{"compound": "Rb6AuCuO2", "space_group": "P-6m2", "method": "r2SCAN0", "theoretical electronic band gap [eV]": 2.82}
{"compound": "Li3InAs2Mo2O14", "space_group": "P-1", "method": "r2SCAN0", "theoretical electronic band gap [eV]": 5.42}
{"compound": "Zn3CTe", "space_group": "Pmmm", "system": "at 8 GPa", "method": "PW91", "theoretical electronic band gap [eV]": 0.00}
{"compound": "GeSi3", "space_group": "Fmm2", "system": "-0.5% uniaxial strain along [001]", "method": "DFT-HSE06", "theoretical electronic band gap [eV]": 0.65}
{"compound": "AgInSTe", "space_group": "I212121", "method": "DFT-PBE", "theoretical electronic band gap [eV]": 0.23}
{"compound": "SiO2", "space_group": "P1", "method": "PBEsol+D3(BJ)", "theoretical electronic band gap [eV]": 5.77, "observed": "SiO2 (amorphous): band gap 9.3 eV (photoconductivity)"}
{"compound": "ordered PbZr0.5Ti0.5O3", "space_group": "I4mm", "system": "+1.5% biaxial (001) strain at constant perpendicular cell length", "method": "DFT-PBEsol", "theoretical electronic band gap [eV]": 2.17}
{"compound": "ordered Rb0.5Li0.5TaO3", "space_group": "Pmm2", "method": "r2SCAN+rVV10", "theoretical electronic band gap [eV]": 2.60}
{"compound": "AuCuO4Br2", "system": "nanosheet", "method": "DFT-HSE06", "theoretical electronic band gap [eV]": 1.56}
{"compound": "Y2ScAlO6", "space_group": "R-3", "system": "with the lattice vectors of La2ScAlO6", "method": "DFT-PBEsol", "theoretical electronic band gap [eV]": 4.29}
{"compound": "ordered CrCl1.5I1.5", "space_group": "Amm2", "system": "with the lattice vectors of Ti2Cl3I3", "method": "DFT-PBE", "theoretical electronic band gap [eV]": 0.86}
{"compound": "Ta6WC7", "space_group": "C2/m", "method": "DFT (LDA)", "theoretical electronic band gap [eV]": 0.00}